Formula  Space group  System  Functional  Remark  Result
intermetallic TiCoPtCu  F4̄3m  -  MACE-MPA-0 (machine-learned potential)  -  lowest optical phonon at the zone centre (negative if imaginary) 152.0 cm⁻¹
Ge₂N₂O  I4/mmm  -  SevenNet-l3i5 (machine-learned potential)  without LO-TO splitting  top optical phonon 788 cm⁻¹
Mn₂P (manganese phosphide)  I4/mcm  +1.2% [001]/[110] shear strain  HSE06  -  lowest optical phonon at the zone centre (negative if imaginary) 217.6 cm⁻¹
intermetallic LaLuScMg₃  I4/mmm  -  MACE-MPA-0 (machine-learned potential)  -  volume 26.7 Å³ per atom
Sc₂GaN₃ (scandium gallium nitride)  I4/mmm  ε_biax = +2% in the (001) plane  HSE06  doubtful  energy relative to the unstrained cell 9.314 meV/atom
PbF₄ (lead fluoride)  I4/mmm  (001) plane strained biaxially by +1.5%, remaining dimensions unchanged  HSE06@PBE  -  calculated smallest direct gap 4.067 eV
PbSiC  P3̄m1  -  r2SCAN  -  lowest optical phonon at the zone centre (negative if imaginary) -26.69 cm⁻¹
Ca₂InGaN₂ (calcium indium gallium nitride)  P4mm  -  r2SCAN  without LO-TO splitting  top optical phonon 709 cm⁻¹
2H-MoTe₂  -  -  PBEsol+DMFT  -  largest lasting moment of a d shell in the paramagnet 0.000 μB; largest instantaneous moment of a d shell 1.784 μB
rhombohedral BiBaO₃  -  (112̄0) plane strained biaxially by +2.25%, remaining dimensions unchanged  PBEsol  doubtful: the cells may differ in a second way, such as a distortion that only some of them made, so their differences needn't come from the stated change  lowest optical phonon at the zone centre (negative if imaginary) 47.94 cm⁻¹
intermetallic SrHfIrAl  F4̄3m  -  PBEsol  -  lowest optical phonon at the zone centre (negative if imaginary) 110.1 cm⁻¹; onset of strong absorption (10 per μm) 1.279 eV; reflectance at 589 nm 61.36 %; refractive index at 589 nm 4.872; extinction coefficient at 589 nm 3.994; refractive index at 193 nm 1.257
intermetallic Ti₂WRh  P4/mmm  -  HSE06  without LO-TO splitting  top optical phonon 331 cm⁻¹